DFT (PBE) predicts that a sheet of HfSSe has an electron effective mass m* of 0.39 m₀.